{"formula": "4H-SiC", "case": "Si interstitial (Si_i), 4H polytype, charge +3, spin 1/2, about C3v symmetry, nucleus: C with 4 Si at 1.89 to 1.91 Å, 2.68 Å from the atom with the most spin, mean of 3 alike", "xc": "PBEsol on HSE06 geometries", "remark": "this charge is never the stable one", "A_iso(¹³C) [MHz]": 17.8, "axial component b of the carbon-13 hyperfine tensor (A∥ = a + 2b) [MHz]": 3.65, "Voronoi atomic spin population ρ [electrons]": 0.043}
{"formula": "C", "sg": "Fd-3m", "case": "interstitial C, charge -1, spin 1/2, about C2v symmetry, nucleus: C with 3 C at 1.30 to 1.40 Å, part of the defect, 1.3 Å from the atom with the most spin", "xc": "PBEsol on HSE06 geometries", "A_iso(¹³C) [MHz]": -14.9, "axial component b of the carbon-13 hyperfine tensor (A∥ = a + 2b) [MHz]": 7.81, "Voronoi atomic spin population ρ [electrons]": 0.095}